Computed values

Al[MeC(NiPr)2](CH₃) adsorbed on AlCo-terminated CoAl(110), iPr-amd: N,N'-diisopropylacetamidinate; rev-vdW-DF2 (remark: some starts fell apart, so it may be short-lived); longest C-N bond length within the adsorbate: 1.49 Å
Zn(dmap) adsorbed on Cu(111), dmap: 1-dimethylamino-2-propoxide; rev-vdW-DF2; longest C-N bond length within the adsorbate: 1.49 Å